Calculated properties

Calculations on NiAlO₂(OH)₂ (space group Pmc2₁) (double counting: following, kelvin: 600) with PBEsol+DMFT at 600 K yield a magnetic-ion share of the DOS at whichever edge of that gap has the smaller share of 0.00 %.
With r2SCAN+rVV10, we obtain for V₃Sb₂ (space group C2/m) an enthalpy of formation of -0.25 eV/atom.